First-principles data

Formula	Case	Method	Remark	Energy of the reaction's starting state measured from an isolated uncharged dangling bond, H2 in vacuum and a hole at the Si0.5Ge0.5 valence-band top [eV]	Transition-state energy relative to an isolated neutral dangling bond, gas-phase H2 and a hole at the valence-band maximum of Si0.5Ge0.5 [eV]
SiO2 on Si0.5Ge0.5(001) strained to Si	Si dangling bond (backed by two Si and one Ge, a centre of the Pb family) near the interface, 0.9 Å into the Si0.5Ge0.5 from interface 1, total charge +1, reaction: Si-H + H in a bond of the channel → bare Si + H2	r2SCAN	one path at one site in one model; the same calculation in HSE06 missed its lab check	0.07	1.16